Compound  Space group  Functional  Result
Ba₂O₄V  Pnma  r2SCAN+U  field gradient Vzz (V) -5.07 ×10²¹ V/m²; field gradient's asymmetry (V) 0.06; quadrupole coupling size (V) 6.37 MHz; highest NQR line (V) 1.36 MHz
C₈H₁₈N₂NiS₂  Pc  r2SCAN+rVV10 shifted to the HSE06 gap  refractive index at 589 nm (along b) 1.69; refractive index at 589 nm (at 7° from c) 1.78; refractive index at 589 nm (nearly perpendicular to the bc plane) 1.85
CoCuHf₄P₂  Pm  r2SCAN  states at the Fermi level 0.48 per eV per atom
BrCs₂HO  P2₁/m  HSE06  calculated least direct gap 5.17 eV; calculated band gap with spin-orbit coupling 5.00 eV